DFT results

| Compound | Case | Theory | Remark | Calculated mean energy of the second-lowest minority-spin V d level in the gap (above the valence band edge) [eV] | Calculated bottom of the second-lowest minority-spin V d level in the gap (above the valence band edge) [eV] | Calculated top of the second-lowest minority-spin V d level in the gap (above the valence band edge) [eV] | Filling of the second-lowest minority-spin V d level in the gap [%] | Share on V of the second-lowest minority-spin V d level in the gap [%] |
|---|---|---|---|---|---|---|---|---|
| 4H-SiC (P63mc) doped with vanadium to 1.3×10²¹ cm⁻³ (2.78% of the carbon sites) | q = 0 dopants repeated periodically, hexagonal site bonded to 4 Si, r2SCAN lattice constants of the undoped host, Cₛ site symmetry, spin-orbit omitted | r²SCAN | not checked against measurements; another form is close in energy, and other methods may prefer it | 1.80 | 1.72 | 1.85 | 100 | 59 |